Calculated properties

We ran PBEsol on HSE06 geometries on the W_In–V_In pair in monoclinic InGaZnO₄ (P2/m) (Ga and Zn ordered in rows, charge +2, spin 1, on the In site with 6 O at a mean 2.19 Å and the In site with 6 O at a mean 2.19 Å, about C2 symmetry, nucleus: O with 1 Zn at 2.04 Å and 2 In at 2.20 to 2.22 Å, with the most spin, mean of 2 alike) and found that its isotropic ¹⁷O hyperfine coupling a is -10.1 MHz, its axial ¹⁷O hyperfine coupling b (A∥ = a + 2b) is -38.1 MHz, its quadrupole coupling eQVzz/h of ¹⁷O is -7.67 MHz and its net spin on the atom (in its Voronoi cell) is 0.566 electrons.
We ran DFT-PBEsol on the band of the torsion of OH bonded to Si (2 modes per cell) at the reacting site before the step Hf-O-H* + HfCl4 → Hf-O-HfCl3* + HCl (earlier: HfCl4 binds at O-H and loses Cl as HCl, then H2O replaces the grafted group's Cl with OH, releasing HCl (three times)) on OH-terminated α-cristobalite SiO₂(101) with 4.9 single Si-OH groups per nm² (1.6 nm² cell) (remark: such values missed their lab check in r2SCAN+rVV10) and found that its harmonic wavenumber (intensity-weighted mean) is 850 cm-1.
We ran harmonic transition-state theory on r²SCAN+rVV10//rev-vdW-DF2 on the elementary step PH* → H* + P* over the silicon-terminated (101̄1) facet of hexagonal MoSi₂ (remark: the same calculation in rev-vdW-DF2 missed its lab check on barriers) and found that its log10 of the backward rate constant in s⁻¹ (300 °C, per site at unit coverages) is 5.2.
When MoCpCl2 adsorbed on Mo(110) is calculated with rev-vdW-DF2 (remark: some starts fell apart, so it may be short-lived), the net Bader charge on the adsorbate is -1.03 e, the work function change on adsorption (one adsorbate per 1.12 nm²) is -0.81 eV and the highest harmonic wavenumber of the adsorbate is 3148 cm-1.
When Si on Hf's site next to Ta on Hf's site in monoclinic HfO2 (P21/c) (charge +1, C1 symmetry) is calculated with DFT-r2SCAN, the mean distance from Si to 3 O neighbours (for the defect's Si) is 1.665 Å and the net spin moment is 0 μB.
When an extra O atom in amorphous TiN (mean over cells, most stable site half filled in equilibrium with ideal triplet O2 gas) is calculated with DFT-r2SCAN (remark: not checked against measurements; a most stable site has a host atom moved to another place, and a lower one may have been missed; a learned potential made the glass), the log10 of the gas pressure in bar (25 °C) is -157.3, the log10 of the gas pressure in bar (100 °C) is -123.8 and the log10 of the gas pressure in bar (400 °C) is -64.5.
We ran ωB97M-V//PBE0-D3(BJ) on the gas-phase reaction Al(nacnac)3 → Al(nacnac)2 + nacnac (nacnac: N,N'-dimethyl-2,4-pentanediiminato) (remark: not checked against measurements; the program warned about an electronic state) and found that its bond dissociation enthalpy at 298 K is 362.5 kJ/mol, its Gibbs energy of reaction at 298 K and 1 bar is 279 kJ/mol, its Gibbs energy of reaction at 500 K and 1 bar is 225 kJ/mol and its Gibbs energy of reaction at 700 K and 1 bar is 173 kJ/mol.
We ran ωB97M-V//ωB97X-D3(BJ) on the WCl₃⁻ + Cl dissociation channel of isolated WCl₄⁻ (remark: not checked against measurements) and found that its dissociation energy at 0 K is 4.25 eV.
When the reaction O-H* + Ru(EtCp)2 → O-Ru(EtCp)* + EtCpH (Ru(EtCp)2 = bis(ethylcyclopentadienyl)ruthenium) on β-Si₃N₄(0001) surface with OH and NH densities of 6.0 and 6.0 nm⁻², respectively (1.50 nm² cell) is calculated with r²SCAN+rVV10 (remark: the slab has a lower form), the length of the new Ru-O bond in the product is 1.94 Å.
When orthorhombic ZrSi₂ (Cmcm) (0.2 at.% excess Si) is calculated with PBEsol + dilute-defect thermodynamics (remark: the same calculation in r2SCAN missed its lab check on diffusion in compounds), the effective activation energy at 300 °C of diffusion by the Si vacancy, formation plus migration (along b) is 3.48 eV and the effective activation energy at 300 °C of diffusion by the Si interstitial, formation plus migration (along b) is 3.58 eV.
We ran DFT-r2SCAN on an O atom (bonded to 4 Zn; 3.41 Å from the defect) at an O vacancy (charge 0; the missing O was bonded to 1 Ga and 3 Zn; nearest metals Zn at 1.5 Å, Ga at 1.7 Å, Zn at 2.0 Å, Zn at 3.1 Å and Zn at 3.2 Å) in amorphous Ga-Zn oxide (Ga:Zn = 1:2) (remark: not checked against measurements; a learned potential made the glass; with the core hole its sign may differ) and found that its initial-state O 1s binding-energy shift (relative to its element's mean in the defect-free film) is -0.21 eV and its initial-state O 1s binding-energy shift (relative to the same atom without the defect) is -0.33 eV.
When the reaction Si-H + HCl → Si-Cl + H2 of one molecule with one Si-H bond in non-crystalline SiC hydrogenated to 42 at.% H (cell formula Si₄₀C₄₄H₆₀) (at one 1.48 Å bond picked as typical, with the attacked Si bonded to H at 1.48, C at 1.85, C at 1.87 and C at 1.89 Å, and the leaving H to 1 Si) is calculated with rev-vdW-DF2 on r²SCAN+rVV10 geometries (remark: the same calculation in r2SCAN+rVV10 missed its lab check on reaction energies; the glass is a bond-switching model), the reaction energy (from the free gas and the empty glass, with the by-product removed to the gas, negative if favourable) is -0.56 eV.
When V_W migration in cubic W (Pm3̄n) (self-diffusion) is calculated with PBEsol on r²SCAN geometries (remark: not checked against measurements), the migration barrier (in all three dimensions) is 2.78 eV.
When the decomposition of surface-bound BBB to surface-bound B2 and boron adatom on Ir(111) is calculated with rev-vdW-DF2 (remark: this method missed its lab check), the activation barrier from the adsorbed reactant is 0.67 eV.
When an O atom (bonded to 2 In and 1 Zn; 2.47 Å from the defect) at an O vacancy holding two H (charge +2; as one H on metal and a hydroxyl; the missing O was bonded to 3 In; nearest metals In at 2.0 Å, In at 2.3 Å, In at 2.6 Å, In at 2.9 Å and In at 3.3 Å) in a-InGaZnO (In:Ga:Zn = 5:1:6) is calculated with HSE06 on r²SCAN geometries (remark: such values missed their lab check; a learned potential made the glass), the quadrupole coupling C_Q of ¹⁷O is -5.33 MHz.
We ran DFT-r2SCAN on near-interface Ge dangling bond (back bonds: 2 Ge, 1 O) in GeO₂ on Ge(001) (0.9 Å into the Ge from interface 1, total charge 0, reaction: Ge-H + H2O → Ge-OH + H2) (remark: one path at one site in one model; an end point may not be fully relaxed; more than one step, with one saddle converged; the path dips below its start; not checked against measurements) and found that its forward barrier is 0.87 eV.
When wurtzite GaN with B on 4.17% of the cation sites ((0001) film at +2% biaxial strain, one quasi-random Ga46B2N48 cell) is calculated with DFT-PBEsol (remark: not checked against measurements), the lattice constant a is 3.219 Å and the lattice constant c is 5.095 Å.
We ran r²SCAN+rVV10 + harmonic transition-state theory on rescaled r²SCAN geometries and vibrations on H migration by the interstitial mechanism in NiSi (Pnma) (no tunneling, in the fastest direction, along [010]) (remark: not checked against measurements) and found that its log10 of the diffusivity in m²/s (100 °C) is -10.6, its log10 of the diffusivity in m²/s (400 °C) is -8.5, its log10 of the diffusivity in m²/s (800 °C) is -7.6, its activation energy of diffusion (Arrhenius slope at 400 °C) is 0.34 eV and its log10 of the diffusion prefactor D0 in m²/s (400 °C) is -6.0.
We ran RPBE ΔSCF on r²SCAN+rVV10 geometries on a Cl atom (bonded to Ta of the surface; one of 4 alike) of reacted SiCl4 (split into Si (on N) and 4 × Cl (on Ta)) on distorted form of the adsorbate-free c-TaN(100) surface (coverage 0.65 per nm²) (remark: not checked against measurements; the thin slab distorts; the surface is metastable, as it has a lower form; the slab is probably too thin, so it may be 0.4 eV off; other products may be lower) and found that its core-level Cl 2p3/2 binding-energy shift (relative to Cl bonded to Si in gaseous SiCl4, after adding the adsorbate-free surface's work function) is -4.55 eV.
When the point defect Zr_Ga in zinc-blende GaP (F4̄3m) is calculated with DD-RSH-CAM, the distance from the Zr atom to its nearest neighbour, P (charge +1) is 2.48 Å, the displacement of the Zr atom from the lattice site (charge +1) is 0.17 Å, the distance from the Zr atom to its nearest neighbour, P (charge 0) is 2.48 Å, the displacement of the Zr atom from the lattice site (charge 0) is 0.13 Å, the distance from the Zr atom to its nearest neighbour, P (charge -1) is 2.47 Å and the displacement of the Zr atom from the lattice site (charge -1) is 0.02 Å.
When an O atom (bonded to 2 Ga and 2 Zn; 3.98 Å from the defect) at interstitial H (charge -1; as a hydroxyl; nearest metals Zn at 2.5 Å, In at 2.5 Å, Zn at 2.6 Å, Zn at 2.6 Å and In at 2.7 Å) in amorphous In-Ga-Zn oxide (In:Ga:Zn = 1:1:4) is calculated with HSE06 on r²SCAN geometries (remark: such values missed their lab check; a learned potential made the glass; it may ionize in a larger cell; metals trap two of the electrons, and in HSE06 such forms are almost never as stable as charge +1; includes a lasting rearrangement of the glass), the quadrupole coupling C_Q of ¹⁷O is -2.85 MHz.
When the initial uptake of methylsilane with no inhibitor on bare Si(100), with buckled dimers (p(2×2)) versus amorphous Si3N4 with 4.3 NH2 and 4.3 NH per nm² (precursor at 10 Pa) is calculated with transition-state theory on optB88-vdW//r²SCAN+rVV10 (no better than guessing on published processes) (remark: r2SCAN+rVV10 missed its lab check on sticking probabilities; first steps on ideal surfaces, not a film's selectivity; one patch of a glass that a learned potential made; the slab has a lower form; this approach missed its lab check on selectivity; uptake on bare Si may be too low), the log10 of the uptake rate on bare Si over that on Si3N4 (400 °C) is 10.2 and the log10 of the uptake rate on bare Si over that on Si3N4 (500 °C) is 9.0.
When adsorbed Al(N(CH₃)₂)I2 on γ-TiAl(110) with Al termination is calculated with RPBE//rev-vdW-DF2 (remark: the same calculation in rev-vdW-DF2 missed its lab check on binding energies; some starts fell apart, so it may be short-lived), the harmonic free energy of adsorption at 10 Pa (200 °C) is 0.15 eV, the harmonic free energy of adsorption at 10 Pa (300 °C) is 0.45 eV and the harmonic free energy of adsorption at 10 Pa (400 °C) is 0.75 eV.
When gaseous SiH2(NMe2)2 (name: bis(dimethylamino)silane) is calculated with PBE0-D3(BJ)//ωB97X-D3(BJ) (remark: not checked against measurements), the vertical ionization energy is 7.91 eV and the adiabatic ionization energy is 7.39 eV.
We ran r²SCAN-D4//ωB97X-D3(BJ) on gaseous As(CF3) (name: (trifluoromethyl)arsenic) (remark: the singlet is spin-contaminated, so the true gap is probably about twice this) and found that its electronic energy of the singlet relative to the triplet is 0.31 eV.
When AlMe3 adsorbed on bare Si(111), with adatoms and rest atoms (2×2) (coverage 0.65 per nm², intact) is calculated with r²SCAN+rVV10 (remark: this method missed its lab check; counts from the monomer, though the vapour can be largely dimers; at best metastable, as a reacted form is lower in r2SCAN+rVV10), the adsorption energy (negative if bound) is -1.14 eV.
We ran r²SCAN+rVV10 on the reaction HfCl4 → HfCl3* + Cl* at a full inhibitor layer of butanal (bound by butanal → C4H7O* + ½ H2; 5.6 per nm²) on bare TiN(100) (1.78 nm² cell) (remark: not checked against measurements; an unconfirmed saddle; other bonds change too) and found that its transition-state energy (relative to the separated reactants) is -0.36 eV, its activation barrier (from the adsorbed state) is 0.05 eV and its shift of the transition-state energy by the inhibitor (inhibited less uninhibited surface, each at its best site) is 1.69 eV.
When CH₃NH₂(a) → CH₃NH(a) + H(a) on CoSi₂(110)-Co/Si is calculated with harmonic transition-state theory on r²SCAN+rVV10//rev-vdW-DF2 (remark: the same calculation in rev-vdW-DF2 missed its lab check on barriers), the log10 of the forward rate constant in s⁻¹ (200 °C) is 5.5, the log10 of the forward rate constant in s⁻¹ (300 °C) is 6.7, the log10 of the forward rate constant in s⁻¹ (400 °C) is 7.6, the log10 of the backward rate constant in s⁻¹ (300 °C, per site at unit coverages) is 1.7 and the log10 of the reaction probability per collision from the gas (300 °C) is -0.1.
We ran RPBE//rev-vdW-DF2 on a C5H5 adsorbate layer on the ruthenium (101̄5) surface (1.35 nm² cell) (remark: not checked against measurements; a forced packing, past saturation) and found that its mean formation energy per adsorbate (5.2 per nm², against CH4(g) and H2(g)) is 7.11 eV.
We ran DFT-PBEsol on lanthanum-doped Al₀.₆₇Sc₀.₃₃N, hexagonal BN-like polymorph with planarity enforced, 12.5% cation-site doping (stress-free, one quasi-random Al26Sc16La6N48 cell) (remark: not checked against measurements) and found that its energy relative to the wurtzite phase is 94.6 meV per formula unit.
When W_4 cluster on monolayer MoSe₂ (lowest form found, unreacted with the surface) is calculated with r²SCAN+rVV10 in VASP (remark: this method missed its lab check; rests on an intact structure that is metastable against reacting with the surface), the binding energy per atom against free atoms (positive if bound) is 4.36 eV.
When monoclinic (P21/c) HfO2 with Si on 12.5% of the cation sites, with the dopants filling adjacent cation planes in turn, normal to the polar phase's a axis (stress-free, Hf28Si4O64 cell) is calculated with DFT-PBEsol (remark: not checked against measurements), the shortest edge of the pseudocubic cell is 5.071 Å, the middle edge of the pseudocubic cell is 5.104 Å and the longest edge of the pseudocubic cell is 5.277 Å.